DFT results

formula & symmetry & case & method & remark & result \\
\hline
ordered Cd0.6Zn0.4S0.2Te0.8 & Cm, No. 8 & at 2 GPa & DFT (r2SCAN) & - & electron band mass 0.11 m₀ \\
Ba2SrZr2TiO9 & P-3m1 & - & AM05 & doubtful: it includes the strain energy of another functional's geometry & formation energy from the elements -3.33 eV/atom \\
Mg2Co2Ga & Immm & on the lattice of Mg2Pd2Ga & TM & - & density of electronic states g(E) within roughly 0.2 eV on either side of the Fermi level 0.743 states/eV per atom; spin polarization near EF -41.73 %; maximum site-projected spin moment 0.980 μB \\
SrC2-II & - & - & DFT-PBEsol & - & G_VRH 14.09 GPa; Hill Young's modulus EH 38.50 GPa; ν (Hill average) 0.366; longitudinal wave velocity of the polycrystalline aggregate 4.483 km/s; shear sound speed (polycrystalline) 2.063 km/s \\
CsRbLi2GeO4 & P-1, No. 2 & - & mBJ & - & calculated Eg^dir 5.937 eV \\
Zr3Pt2NiGe3 & P3m1 & - & DFT-PBEsol & - & elastic modulus C13 102.8 GPa; elastic modulus C33 262.6 GPa; elastic modulus C44 66.47 GPa; ν (Hill average) 0.306; longitudinal wave velocity of the polycrystalline aggregate 5.109 km/s; shear sound speed (polycrystalline) 2.700 km/s \\
Ba2Si3O8 & P2_1, No. 4 & biaxially strained by -1.5% in the (001) plane & HSEsol+SOC & - & electron band mass 0.45 m₀ \\
TaW3Se8 (tantalum tungsten selenide) & Imm2, No. 44 & uniaxially strained by +0.5% along [100] & GFN1-xTB (tight binding) & - & density of electronic states g(E) within roughly 0.4 eV on either side of the Fermi level 0.349 states/eV per atom; strain-induced change in total energy 0.236 meV atom⁻¹; σ (uniaxial, tension positive) 0.814 GPa \\
Kr & P6_3/mmc, No. 194 & - & r2SCAN+D3(BJ) & - & direction-averaged hole mass mh (harmonic mean) 2.256 m₀ \\
intermetallic YRu2Cu3 & P6/mmm, No. 191 & - & PET-OMat-S (machine-learned potential) & - & volume per atom 15.5 Å^3/atom \\
intermetallic CrCo8 & I4/mmm, No. 139 & - & DFT (r2SCAN) & - & formation energy from the elements 0.10 eV/atom \\
Na2CaSiSe4 & I-42m & - & DFT-PBEsol & - & one-third of the trace of the high-frequency dielectric tensor 5.158; directionally averaged long-wavelength refractive index 2.271; extraordinary minus ordinary refractive index 0.072 \\
Lu3SnC (lutetium tin carbide) & Pm-3m, No. 221 & - & DFT-PBEsol & - & density of electronic states g(E) within roughly 0.2 eV on either side of the Fermi level 0.390 states/eV per atom; G_VRH 75.68 GPa; Hill Young's modulus EH 180.5 GPa; elastic modulus C11 218.5 GPa; elastic modulus C12 37.41 GPa; elastic modulus C44 67.12 GPa \\
GaGeTe3 & P-31m & - & r2SCAN+rVV10 & - & mass density 5.820 g/cm³; mean nearest-neighbour (NN) spacing 2.599 Å; unit-cell parameter a 6.961 Å; unit-cell parameter c 7.142 Å; mean distance between the gallium site and the 6 closest atoms 2.869 Å \\
intermetallic ZrScRu & Pmmm, No. 47 & - & DFT (LDA) & - & calculated band-gap energy 0.00 eV \\
Ba2CaSb2 (barium calcium antimonide) & P-3m1, No. 164 & - & EV93 & - & electron band mass 0.43 m₀ \\
AuAlS2 (gold aluminum sulfide) & I-42d, No. 122 & - & DFT (r2SCAN) & - & electron band mass 0.20 m₀ \\
ordered Mg0.8Hg0.2O & I4/m, No. 87 & - & DFT-PBEsol & - & mass density 5.967 g/cm³; mean nearest-neighbour (NN) spacing 2.065 Å; unit-cell parameter a 6.971 Å; unit-cell parameter c 4.326 Å; mean distance between the magnesium site and the 6 closest atoms 2.164 Å \\
intermetallic IrPt2Cu3 & Pmmm, No. 47 & - & hybrid DFT (HSE06) & - & density of electronic states g(E) within roughly 0.2 eV on either side of the Fermi level 0.436 states/eV per atom; G_VRH 74.39 GPa; Hill Young's modulus EH 199.6 GPa; ν (Hill average) 0.341; longitudinal wave velocity of the polycrystalline aggregate 4.413 km/s; shear sound speed (polycrystalline) 2.167 km/s \\
TiNbSb (titanium niobium antimonide) & P4/nmm, No. 129 & - & WC & - & calculated band-gap energy 0.00 eV \\
HfZrPtS6 (hafnium zirconium platinum sulfide) & Cm, No. 8 & - & rVV10 & - & G_VRH 21.81 GPa; Hill Young's modulus EH 55.07 GPa; ν (Hill average) 0.262 \\
intermetallic Co2NiAl4 & R-3m, No. 166 & - & DFT (r2SCAN) & - & density of electronic states g(E) within roughly 0.2 eV on either side of the Fermi level 0.411 states/eV per atom; G_VRH 100.9 GPa; Hill Young's modulus EH 249.9 GPa; elastic modulus C11 309.1 GPa; elastic modulus C12 97.00 GPa; elastic modulus C13 86.47 GPa \\
Al6Te2Se3S & P3m1, No. 156 & biaxially strained by -1% in the (0001) plane & HSEsol & - & calculated Eg^dir 2.180 eV; direction-averaged hole mass mh (harmonic mean) 0.311 m₀ \\
Pd2BiTe (palladium bismuth telluride) & P-6m2, No. 187 & uniaxially strained by -1.2% along [1-100] & MACE-MPA-0 (machine-learned potential) & - & volume per atom 22.6 Å^3/atom \\